DFT results

Crystal	Space group	Case	Method	Formation energy [eV]
Al4As2PSb	Pm	neutral As vacancy (site 1 of 2), 32-atom cell, from the pure elements	DFT-PBE	3.65
AsLi2PZn2	R3m, no. 160	Li_Zn^× center (10-fold site), 24-atom supercell under +1.2% (0001) biaxial strain ({111} of the parent cubic lattice), pure-element chemical potentials	PET-OMat-S (machine-learned potential)	-0.25